Calculated properties

LiSr₂Ge₃ in Fmmm, free carriers (electrons) / HSE06 with spin–orbit coupling / Seebeck coefficient at 900 K and a carrier concentration of 1e+18 cm⁻³ -22 uV/K / Seebeck coefficient at 900 K and a carrier concentration of 1e+19 cm⁻³ -22 uV/K / Seebeck coefficient at 900 K and a carrier concentration of 1e+20 cm⁻³ -25 uV/K / Seebeck coefficient at 900 K and a carrier concentration of 1e+21 cm⁻³ -44 uV/K
SnSiO₃ in R-3, free carriers (electrons) / HSE06 with spin–orbit coupling / Seebeck coefficient at 900 K and a carrier concentration of 1e+18 cm⁻³ -726 uV/K / Seebeck coefficient at 900 K and a carrier concentration of 1e+19 cm⁻³ -527 uV/K / Seebeck coefficient at 900 K and a carrier concentration of 1e+20 cm⁻³ -329 uV/K / Seebeck coefficient at 900 K and a carrier concentration of 1e+21 cm⁻³ -134 uV/K